Calculated properties

aminated m-HfO$_{2}$(001) with 3.8 bridging NH$_{2}$/nm² and 3.8 bridging OH/nm², surface Hf atom (bonded to 5 O and N, and to N of the adsorbate; 1.2 Å below the adsorbate-free surface's top heavy atom) beside intact adsorbed pyridine, adsorption density 0.95 nm⁻² by r²SCAN+rVV10 (remark: the surface is metastable, as it has a lower form) => shortest Hf–O bond 2.00 Å, longest Hf–O bond 2.26 Å, r(Hf-N) 2.22 Å, r(Hf_surf–N_ads) 2.64 Å